Simulation summary

Task: estimate the HSE06 result for Ti2PSb (P6_3/mmc) (uniaxial [11-20] strain of +1%).
Answer: calculated band gap 0.00 eV

Task: estimate the mTASK result for LiMgIr4Sn4 (Pmm2).
Answer: calculated band gap 0.00 eV

Q: What does r2SCAN give for TlKIn2O2 (Cm) (at 6 GPa)?
A: The a-axis length is 11.23 Å, the b is 3.300 Å, the cell parameter along the c axis is 6.325 Å, the theoretical density is 7.266 g/cc, the mean nearest-neighbour distance is 2.337 Å and the minimum first-shell distance around Tl is 2.707 Å.

Task: estimate the r2SCAN-L result for MnCu2Ga (Fm-3m) (relaxed from I4/mmm).
Answer: calculated band gap 0.00 eV

Task: estimate the HSE06 result for YSc2GaN4 (P1) (46% unlike-species pairs, Cm ordering).
Answer: a-axis length 3.194 Å, b 5.554 Å, cell parameter along the c axis 5.617 Å, theoretical density 5.351 g/cc and mean nearest-neighbour distance 2.185 Å

Task: estimate the PET-OMat-S (machine-learned potential) result for Pd7PbP2 (I4/mmm) (+2.4% biaxial strain in the (001) plane).
Answer: strain-induced change in total energy 11.76 meV atom⁻¹ and mean in-plane stress σ_∥ (positive = tensile) 4.663 GPa

Q: What does HSE06 give for Ba2FeZnN (P4/mmm) (remark: not the ground state; doubtful)?
A: The single-crystal elastic constant C33 is 248.7 GPa, the single-crystal elastic constant C44 is 18.69 GPa, the Poisson's ratio (Voigt–Reuss–Hill average) is 0.279, the isotropic aggregate V_P is 4.088 km s⁻¹, the aggregate shear-wave velocity V_S is 2.262 km s⁻¹ and the Debye temperature derived from elastic moduli is 261.6 K.

Q: What does PBEsol give for Mg4S2SeTe (P3m1) (+2% biaxial strain in (0001), no Poisson relaxation)?
A: The lowest zone-center optical phonon frequency (negative if imaginary) is 38.39 cm⁻¹, the mean clamped-ion dielectric constant is 4.764 and the n_avg (long-wavelength limit, mean over directions) is 2.183.